When a capacitor at V = 0 (film: wurtzite AlN (0001), both electrodes: RuO2 (101) with O termination) (8 cation planes thick, rutile RuO2 strained to fit the film, single domain, polarized from bottom to top, with one N vacancy in the outermost layer at the top interface, one per 50 Å², neutral cell, planes counted from the interface that the polarization points away from) is calculated with r2SCAN+rVV10 (remark: not checked against measurements; an electrode reconstructed), the cation ⟨q_Bader⟩ in cation layer 1 is 2.42 e, the cation ⟨q_Bader⟩ in cation layer 2 is 2.40 e, the cation ⟨q_Bader⟩ in cation layer 3 is 2.40 e, the cation ⟨q_Bader⟩ in cation layer 4 is 2.40 e, the cation ⟨q_Bader⟩ in cation layer 5 is 2.40 e and the cation ⟨q_Bader⟩ in cation layer 6 is 2.40 e.
We ran r2SCAN+rVV10 on a shorted capacitor of polar (Pca21) ZrO2 (001) between Ru(0001) electrodes (8 cation planes thick, hcp Ru strained to fit the film, abrupt single-domain model, polarization counted from cubic fluorite, polarized from bottom to top, with one O moved from the film's outermost layer into the electrode at the bottom interface, one per 80 Å², neutral cell, planes counted from the interface that the polarization points away from) (remark: not checked against measurements; the electrode is strained by up to 5.5%) and found that its cation ⟨q_Bader⟩ in cation layer 1 is 2.54 e, its cation ⟨q_Bader⟩ in cation layer 2 is 2.68 e, its cation ⟨q_Bader⟩ in cation layer 3 is 2.68 e, its cation ⟨q_Bader⟩ in cation layer 4 is 2.68 e, its cation ⟨q_Bader⟩ in cation layer 5 is 2.68 e and its cation ⟨q_Bader⟩ in cation layer 6 is 2.68 e.
We ran r2SCAN+rVV10 on an orthorhombic (Pca2_1) Hf0.5Zr0.5O2(111) ferroelectric capacitor with Ru(0001) electrodes at zero bias (6 cation planes thick, ordered alloy, hcp Ru strained to fit the film, abrupt single-domain model, polarization counted from cubic fluorite, with Mg in place of all the outermost cations and 1 O removed for each outermost cation at its top interface, polarized away from the top interface, planes counted from the interface that the polarization points away from) (remark: not checked against measurements) and found that its cation ⟨q_Bader⟩ in cation layer 1 is 1.71 e, its cation ⟨q_Bader⟩ in cation layer 2 is 2.66 e, its cation ⟨q_Bader⟩ in cation layer 3 is 2.68 e, its cation ⟨q_Bader⟩ in cation layer 4 is 2.68 e, its cation ⟨q_Bader⟩ in cation layer 5 is 2.68 e and its cation ⟨q_Bader⟩ in cation layer 6 is 2.54 e.
When a wurtzite ZnO(0001) capacitor with shorted RuAl(110) electrodes (CsCl-structure RuAl strained onto a film of 8 cation planes, atomically abrupt contacts, single-domain state, plane numbering follows the polarization direction) is calculated with r2SCAN+rVV10 (remark: not checked against measurements; the electrode is strained by up to 6.2%; an electrode reconstructed), the cation ⟨q_Bader⟩ in cation layer 1 is 1.22 e, the cation ⟨q_Bader⟩ in cation layer 2 is 1.26 e, the cation ⟨q_Bader⟩ in cation layer 3 is 1.26 e, the cation ⟨q_Bader⟩ in cation layer 4 is 1.27 e, the cation ⟨q_Bader⟩ in cation layer 5 is 1.27 e and the cation ⟨q_Bader⟩ in cation layer 6 is 1.26 e.
When an orthorhombic (Pca2_1) ZrO2(001) ferroelectric capacitor with Mo(110) electrodes at zero bias (8 cation planes thick, bcc Mo strained to fit the film, abrupt single-domain model, polarization counted from cubic fluorite, with 1/2 N added for each outermost cation at its top interface, polarized toward the top interface, planes counted from the interface that the polarization points away from) is calculated with r2SCAN+rVV10 (remark: not checked against measurements), the cation ⟨q_Bader⟩ in cation layer 1 is 2.44 e, the cation ⟨q_Bader⟩ in cation layer 2 is 2.68 e, the cation ⟨q_Bader⟩ in cation layer 3 is 2.68 e, the cation ⟨q_Bader⟩ in cation layer 4 is 2.68 e, the cation ⟨q_Bader⟩ in cation layer 5 is 2.68 e and the cation ⟨q_Bader⟩ in cation layer 6 is 2.68 e.
When a shorted capacitor of polar (Pca21) Hf0.5Zr0.5O2 (001) between RuAl(110) electrodes (8 cation planes thick, ordered alloy, CsCl-type RuAl strained to fit the film, abrupt single-domain model, polarization counted from cubic fluorite, with 1/2 O removed and 1/2 N added for each outermost cation at its top interface, polarized toward the top interface, planes counted from the interface that the polarization points away from) is calculated with r2SCAN+rVV10 (remark: not checked against measurements), the cation ⟨q_Bader⟩ in cation layer 1 is 2.49 e, the cation ⟨q_Bader⟩ in cation layer 2 is 2.67 e, the cation ⟨q_Bader⟩ in cation layer 3 is 2.67 e, the cation ⟨q_Bader⟩ in cation layer 4 is 2.67 e, the cation ⟨q_Bader⟩ in cation layer 5 is 2.67 e and the cation ⟨q_Bader⟩ in cation layer 6 is 2.67 e.
We ran r2SCAN+rVV10 on a wurtzite AlN(0001) capacitor with short-circuited Pt(111) electrodes (8 cation planes thick, fcc Pt strained to fit the film, abrupt single-domain model, with 1/3 H added for each outermost cation at its top interface, polarized away from the top interface, planes counted from the interface that the polarization points away from) (remark: not checked against measurements; an electrode reconstructed) and found that its cation ⟨q_Bader⟩ in cation layer 1 is 2.40 e, its cation ⟨q_Bader⟩ in cation layer 2 is 2.40 e, its cation ⟨q_Bader⟩ in cation layer 3 is 2.40 e, its cation ⟨q_Bader⟩ in cation layer 4 is 2.40 e, its cation ⟨q_Bader⟩ in cation layer 5 is 2.40 e and its cation ⟨q_Bader⟩ in cation layer 6 is 2.40 e.
When a shorted capacitor of polar (Pca21) ZrO2 (001) between W(110) electrodes (8 cation planes thick, bcc W strained to fit the film, abrupt single-domain model, polarization counted from cubic fluorite, with 1 O added for each outermost cation at its top interface, polarized away from the top interface, planes counted from the interface that the polarization points away from) is calculated with r2SCAN+rVV10 (remark: not checked against measurements), the cation ⟨q_Bader⟩ in cation layer 1 is 2.67 e, the cation ⟨q_Bader⟩ in cation layer 2 is 2.68 e, the cation ⟨q_Bader⟩ in cation layer 3 is 2.68 e, the cation ⟨q_Bader⟩ in cation layer 4 is 2.68 e, the cation ⟨q_Bader⟩ in cation layer 5 is 2.68 e and the cation ⟨q_Bader⟩ in cation layer 6 is 2.68 e.
When a polar tetragonal (P4mm) PbZr0.5Ti0.5O3(001) slab between the (001) faces of two short-circuited aluminum electrodes (16 cation planes thick, ending in (Zr,Ti)O2 below and PbO above, ordered alloy, fcc Al strained to fit the film, abrupt single-domain model, polarized toward the top interface, planes counted from the interface that the polarization points away from) is calculated with r2SCAN+rVV10 (remark: not checked against measurements; an electrode reconstructed), the cation ⟨q_Bader⟩ in cation layer 1 is 2.34 e, the cation ⟨q_Bader⟩ in cation layer 2 is 1.38 e, the cation ⟨q_Bader⟩ in cation layer 3 is 2.44 e, the cation ⟨q_Bader⟩ in cation layer 4 is 1.39 e, the cation ⟨q_Bader⟩ in cation layer 5 is 2.45 e and the cation ⟨q_Bader⟩ in cation layer 6 is 1.39 e.
When a wurtzite AlN(0001) capacitor with short-circuited Al(111) electrodes (8 cation planes thick, fcc Al strained to fit the film, abrupt single-domain model, polarized from bottom to top, with one N vacancy in the layer of cation plane 4 from the bottom, one per 58 Å², neutral cell, planes counted from the interface that the polarization points away from) is calculated with r2SCAN+rVV10 (remark: not checked against measurements; an electrode reconstructed), the cation ⟨q_Bader⟩ in cation layer 1 is 2.40 e, the cation ⟨q_Bader⟩ in cation layer 2 is 2.40 e, the cation ⟨q_Bader⟩ in cation layer 3 is 2.37 e, the cation ⟨q_Bader⟩ in cation layer 4 is 2.19 e, the cation ⟨q_Bader⟩ in cation layer 5 is 2.40 e and the cation ⟨q_Bader⟩ in cation layer 6 is 2.40 e.
We ran r2SCAN+rVV10 on a wurtzite Al0.67Sc0.33N(0001) capacitor with short-circuited W(110) electrodes (8 cation planes thick, ordered alloy with zigzag chains of the rarer cation, bcc W strained to fit the film, abrupt single-domain model, with 1 N added for each outermost cation at its top interface, polarized toward the top interface, planes counted from the interface that the polarization points away from) (remark: not checked against measurements) and found that its cation ⟨q_Bader⟩ in cation layer 1 is 2.18 e, its cation ⟨q_Bader⟩ in cation layer 2 is 2.22 e, its cation ⟨q_Bader⟩ in cation layer 3 is 2.22 e, its cation ⟨q_Bader⟩ in cation layer 4 is 2.22 e, its cation ⟨q_Bader⟩ in cation layer 5 is 2.22 e and its cation ⟨q_Bader⟩ in cation layer 6 is 2.22 e.
When an orthorhombic (Pca2_1) HfO2(001) ferroelectric capacitor with Mo(110) electrodes at zero bias (8 cation planes thick, bcc Mo strained to fit the film, abrupt single-domain model, polarization counted from cubic fluorite, with 1/2 O removed and 1/2 N added for each outermost cation at its top interface, polarized away from the top interface, planes counted from the interface that the polarization points away from) is calculated with r2SCAN+rVV10 (remark: not checked against measurements), the cation ⟨q_Bader⟩ in cation layer 1 is 2.44 e, the cation ⟨q_Bader⟩ in cation layer 2 is 2.65 e, the cation ⟨q_Bader⟩ in cation layer 3 is 2.66 e, the cation ⟨q_Bader⟩ in cation layer 4 is 2.66 e, the cation ⟨q_Bader⟩ in cation layer 5 is 2.66 e and the cation ⟨q_Bader⟩ in cation layer 6 is 2.66 e.
When a capacitor at V = 0 (film: wurtzite ZnO (0001), both electrodes: VN (111) with N termination) (abrupt monodomain MFM stack, film of 8 cation layers, rs-VN strained to its lattice, layers numbered from tail to head of P) is calculated with r2SCAN+rVV10 (remark: not checked against measurements; an electrode reconstructed), the cation ⟨q_Bader⟩ in cation layer 1 is 1.27 e, the cation ⟨q_Bader⟩ in cation layer 2 is 1.27 e, the cation ⟨q_Bader⟩ in cation layer 3 is 1.27 e, the cation ⟨q_Bader⟩ in cation layer 4 is 1.27 e, the cation ⟨q_Bader⟩ in cation layer 5 is 1.27 e and the cation ⟨q_Bader⟩ in cation layer 6 is 1.27 e.